Simulation summary

At the r2SCAN meta-GGA level, a (210)-oriented Zn2Ge3O8 surface in P4332 (O termination above half a layer of Zn and Ge2O3, from the bulk band edges) shows an EA of 4.37 eV. According to HSE06 hybrid DFT, a vacant scandium site (Va_Sc) in ScEr3K4O8 in R-3m (remark: 4f levels left out) has a (2-/3-) triple acceptor level above the valence band of 1.60 eV and a (2-/3-) triple acceptor level below the conduction band of 3.90 eV. According to r2SCAN meta-GGA, the dilute limit of Rh doping in Cu6YO8 in Fm-3m (remark: it replaces Y) has a heat of solution ΔH_sol at the solubility limit of 0.46 eV, a ΔV of -10.5 Å³ per solute atom and a solute magnetic moment of -0.3 μB. According to HSE06 hybrid DFT, a vacant oxygen site (Va_O) in TmRbP4O12 in P21/c (on the 4e position, fractional coordinates 0.16, 0.71, 0.1) (remark: 4f levels left out) has a (2+/+) double donor level above the valence band of 1.85 eV, a (2+/+) double donor level below the conduction band of 5.73 eV, a (+/0) donor level above the valence band of 1.99 eV, a (+/0) donor level below the conduction band of 5.59 eV, a (0/-) acceptor level above the valence band of 6.52 eV and a (0/-) acceptor level below the conduction band of 1.06 eV.